## monoclinic O2Zr in P2_1/c, substitutional lanthanum on the zirconium site, charge 0, spin 1/2, about C1 symmetry, nucleus: Zr with 7 O at 2.03 to 2.47 Å, 2.05 Å from the atom with the most spin
r2SCAN on HSE06 geometries results
remark: a lower, rearranged state exists
quadrupole coupling eQVzz/h of ⁹¹Zr: 28.6 MHz
net spin on the atom (in its Voronoi cell): -0.014 electrons